Simulation summary

[r²SCAN] cubic IrNbTiV (F-43m, cubic): real part of the dielectric constant at a wavelength of 633 nm = -1.6, imaginary part of the dielectric function at 633 nm = 30